Measurements on CuCrO2 (R-3m) find a band gap of 3.2 eV.
Task: estimate the PBE0 result for delafossite cuprous chromite.
Answer: calculated bandgap energy 4.05 eV

As measured, FeI2 (P-3m1) has an ordered moment of 3.7 μB (CdI2 type, for Fe).
Task: estimate the optB86b-vdW result for CdI2-type iron(II) iodide.
Answer: spin moment at the Fe site 3.40 Bohr magnetons